Computed values

| Compound | System | Theory | Remark | log10(R_W(110)/R_SiO2) for uptake at 150 °C |
|---|---|---|---|---|
| clean W(110) compared with amorphous SiO2 with an OH density of 4.1 nm⁻² | initial uptake of Hf(NO3)4 after the inhibitor acetic acid (100 Pa; a layer with a one-molecule gap in each cell wherever it stays), precursor at 10 Pa | transition-state theory on optB88-vdW//r2SCAN+rVV10 (no better than guessing on published processes) | r2SCAN+rVV10 missed its lab check on sticking probabilities; first steps on ideal surfaces, not a film's selectivity; one patch of a glass that a learned potential made; the slab has a lower form; this approach missed its lab check on selectivity; uptake on W(110) is rough | 0.0 |